First-principles data

Crystal	Case	Functional	Remark	Result
monoclinic (P21/c) Hf0.5Zr0.5O2 with N on 3.12% of the anion sites and compensating vacancies on 1.56% of the O sites	clamped to the polar phase's (001) plane at -2% biaxial strain, in its own lowest orientation, one quasi-random Hf16Zr16O61N2 cell	DFT (PBEsol)	not checked against measurements	εr^S (static, mean) 18.4; static εzz at fixed strain, z along the film normal, the long axis along z and the twofold axis normal to z 16.1; average high-frequency dielectric constant ε∞ 5.25; lowest principal clamped static permittivity ε^S 15.8; intermediate principal value of the clamped static dielectric tensor 19.4; largest eigenvalue of the static dielectric tensor at fixed strain 20.0
tetragonal (P42/nmc) Hf0.25Zr0.75O2 with Al on 6.25% of the cation sites and compensating vacancies on 1.56% of the O sites	stress-free, one quasi-random Zr23Hf7Al2O63 cell	hybrid DFT (HSE06)	the same calculation in r2SCAN+rVV10 missed its lab check; the cell is held, and may deform if free	εr^S (static, mean) 51.2; lowest principal clamped static permittivity ε^S 18.9; intermediate principal value of the clamped static dielectric tensor 47.7; largest eigenvalue of the static dielectric tensor at fixed strain 87.0